Simulation summary

Q: What does PBEsol give for hexagonal TiGeC2 (P63mc)?
A: The lowest ω_opt(Γ) (< 0 if imaginary) is 78.27 cm⁻¹.

Q: What does PET-OMat-S (machine-learned potential) give for tetragonal MnCoNi6 (P4/mmm) (ε_[001] = -3%, uniaxial)?
A: The cell volume per atom is 11.0 Å3/atom.

Q: What does PET-OMat-S (machine-learned potential) give for CoPt2Ni9 (Cmmm)?
A: The lowest ω_opt(Γ) (< 0 if imaginary) is 82.85 cm⁻¹.

Task: estimate the MACE-MPA-0 (machine-learned potential) result for rhombohedral Y2ScAlN4 (R3m).
Answer: elastic constant C44 110.1 GPa, Poisson's ratio (Voigt–Reuss–Hill average) 0.261, isotropic aggregate VP 7.958 km s⁻¹, polycrystalline shear wave velocity 4.524 km s⁻¹ and Debye temperature (elastic) 647.3 K